First-principles data

tantalum disilicide (TaSi2) in P6222, 0.2 at.% Si-rich by r2SCAN + dilute-defect thermodynamics (remark: this method missed its lab check on diffusion in compounds; a lower path may exist) → effective activation energy at 300 °C of diffusion by the Ta vacancy, formation plus migration (along c) 5.51 eV, effective activation energy at 300 °C of diffusion by the Si antisite-vacancy pair, formation plus migration (along c) 4.59 eV, effective activation energy at 300 °C of diffusion by the divacancy, formation plus migration (along c) 5.92 eV, effective activation energy at 300 °C of diffusion by the Ta interstitial, formation plus migration (along c) 9.84 eV